{"formula": "CuPt", "sg": "Pm-3m", "xc": "PET-MAD-S 1.6 (machine-learned potential)", "energy relative to the CuPt type structure [meV/atom]": 59.70}
{"formula": "SrPbTi2O6", "sg": "#123", "case": "-2% biaxial strain in the (001) plane", "xc": "MACE-MPA-0 (machine-learned potential)", "volume [Å³ per atom]": 12.1}